Compound  Space group  Case  Method  Remark  Result
triclinic CuIn2Se3Br  P1, no. 1  under uniaxial strain of +2% in the [100] direction  MACE-MPA-0 (machine-learned potential)  -  mean atomic volume 29 A^3/atom
rhombohedral HgMgSeTe  R3m, no. 160  -  PBEsol  -  bulk modulus B 42 GPa
Zr5HfCN5  P3m1  -  AM05  -  electronic DOS in a window of about ±0.4 eV centered on the Fermi energy 0.292 states/eV per atom
rhombohedral KTlO2  R-3m, no. 166  -  PBE  -  calculated E_g (direct) 0.967 eV
orthorhombic Ni3Ag3GaBi  Pmm2, no. 25  -  TPSS  doubtful: it includes the strain energy of another functional's geometry  E_form 0.1 eV per atom
MgCdZnTe3  P3m1  -  SevenNet-l3i5 (machine-learned potential)  -  mean atomic volume 33 A^3/atom
hexagonal NbCo6Ge4Si2  P-6m2, no. 187  -  PET-OMat-S (machine-learned potential)  -  isotropic shear modulus μ (Hill approximation) 105.8 GPa; Hill Young's modulus E_H 265.6 GPa; elastic stiffness c11 299.9 GPa; elastic stiffness c12 95.94 GPa; elastic stiffness c13 105.9 GPa; elastic stiffness c33 435.8 GPa
hexagonal B6N5P  P-62m, no. 189  P = 1.5 GPa  HSE06@PBE  -  calculated E_g (direct) 1.643 eV
4H-germanium carbide  -  -2% (0001) biaxial strain  r2SCAN  -  average electron effective mass 0.34 m_0
hexagonal NbWTe4  P-6m2, no. 187  -2% (0001) biaxial strain  LDA  -  electronic DOS in a window of about ±0.2 eV centered on the Fermi energy 0.628 states/eV per atom
rhombohedral GeScSbS4  R3m, no. 160  -  PBE  doubtful: it includes the strain energy of another functional's geometry  E_form -0.8 eV per atom
trigonal NbSn2S6  P-3m1, no. 164  P = 3 GPa  rev-vdW-DF2  -  mean atomic volume 20 A^3/atom